Computed values

Crystal; Space group; Case; Functional; Result
Sc6Sn2O; P-3m1; -; r²SCAN; formation energy -1.16 eV/atom
barium monoferrite; Cmc21; element: Fe; PBEsol+U+V (U and V by linear response); largest atomic magnetic moment from PBEsol+U+V 3.58 μ_B